Within detailed balance with unit sticking on optB88-vdW//rev-vdW-DF2, MoO2 adsorbed on Mo(111) (remark: the same calculation in rev-vdW-DF2 missed its lab check on binding energies) is found to have a log10 of the desorption rate constant in s⁻¹ (200 °C) of -57.9, a log10 of the desorption rate constant in s⁻¹ (300 °C) of -44.6 and a log10 of the desorption rate constant in s⁻¹ (400 °C) of -35.3.